[transition-state theory on r2SCAN+rVV10] amorphous SiO2 with 4.1 OH/nm², TaCl5 adsorbed on a full inhibitor layer of (dimethylamino)trimethylsilane (bound by SiMe3(NMe2) + H* → SiC3H9* + C2H7N; 2.8 per nm²), supercell area 1.45 nm², p_gas = 10 Pa (remark: not checked against measurements; one patch of a glass that a learned potential made; the slab has a lower form; with estimated vibrations): log10 of the equilibrium fractional coverage by the intact molecule, ignoring reactions (400 °C) = -9.8
[transition-state theory on r2SCAN+rVV10] a-Si3N4 with 4.3 NH2/nm² and 4.3 NH/nm², trichloro(cyclopentadienyl)hafnium adsorbed, supercell area 1.16 nm², p_gas = 10 Pa (remark: not checked against measurements; one patch of a glass that a learned potential made; the slab has a lower form): log10 of the equilibrium fractional coverage by the intact molecule, ignoring reactions (250 °C) = -2.6